{"compound": "Na3Cu2SbO6", "space_group": "C2/m", "method": "HSE06", "largest absolute integrated magnetization in any Cu atomic sphere [μB]": 0.74, "largest absolute integrated magnetization in any O atomic sphere [μB]": 0.13}
{"compound": "monoclinic NiAl2Cl8", "space_group": "C2/c", "method": "HSE06", "largest absolute integrated magnetization in any Ni atomic sphere [μB]": 1.69}
{"compound": "monoclinic La3Tc2O10", "space_group": "C2/m", "method": "HSE06", "largest absolute integrated magnetization in any Tc atomic sphere [μB]": 0.22}
{"compound": "orthorhombic LaMo2F11", "space_group": "Ibam", "method": "HSE06", "largest absolute integrated magnetization in any Mo atomic sphere [μB]": 1.14}